Simulation summary

compound & symmetry & case & method & remark & result \\
\hline
GaNi2Si (110) surface & P4/mmm & 3.9 Å slab & MS-PBEl & doubtful: it includes the strain energy of another functional's geometry & surface energy 1.20 J/m2 \\
In5S8 & I-4m2 & - & PBEsol & - & lattice constant a 7.534 Å; lattice constant c 10.69 Å \\
GdO2 (010) surface & C2/m & 5.8 Å slab & r2SCAN & - & magnetic moment 2.33 μB/atom \\
ordered InGa0.5Al0.5Se3 & C2/c & - & PBEsol & - & formation energy -0.55 eV/atom \\
Ti2Pt3Zn & C2/m & (100) surface, 4.1 Å film & r2SCAN & - & density of states within about 0.2 eV of the Fermi level 0.618 states/eV per atom; spin polarisation near the Fermi level 18.29 %; largest spin moment on one atom 0.293 μB \\
C3Nb2Y2 & P-1 & neutral interstitial N atom, 35-site supercell, all Δμ = 0 relative to the elemental phases & r2SCAN & - & formation energy -2.66 eV \\
epsilon-InSe & P-6m2 & Au substituting for Se (site 1 of 2), 1 in 16 & r2SCAN+D3(BJ) & doubtful: the moment doesn't fit the electron count, so bands are partly filled on this k-mesh & net spin moment of the cell 0.778 μB; largest spin moment on one atom 0.087 μB \\
Ba2Pd6CuP & R-3m & - & PET-OMat-S (machine-learned potential) & - & volume 21.2 Å³/atom \\
Ni2AgSn & Ama2 & - & PBEsol & - & formation energy -0.02 eV/atom \\
FeGa2Zr6 & P-62m & substitutional Pb impurity at the Ga site, 1 in every 6 substituted & HSE06 & - & substitution energy 0.43 eV \\
Hf2O & - & film with its surfaces parallel to the (001) planes, ≈8-Å-thick layer & r2SCAN & - & density of states within about 0.2 eV of the Fermi level 0.619 states/eV per atom \\
ordered Hg0.2Zn0.8Se0.2Te0.8 (010) surface & Cm & 6.4 Å slab & HSE06 & - & theoretical band gap 2.38 eV \\
CrRu4V3 & Im-3m & - & r2SCAN & - & density of states within about 0.4 eV of the Fermi level 0.892 states/eV per atom; spin polarisation near the Fermi level 58.90 %; largest spin moment on one atom 2.967 μB \\
Ta2N & P-31m & - & BEEF-vdW & - & density of states within about 0.4 eV of the Fermi level 0.387 states/eV per atom \\
Ba6InMg2 & Fmmm & neutral Ba monovacancy (next to 9 Ba, 1 In and 3 Mg), 27-atom simulation cell & r2SCAN & - & density of states within about 0.4 eV of the Fermi level 1.042 states/eV per atom \\
C4Hf3Ti2W3 & P3m1 & neutral Ti-on-Hf antisite defect (site 3 of 3), 48-site supercell, all Δμ = 0 relative to the elemental phases & PBEsol & - & formation energy -0.06 eV \\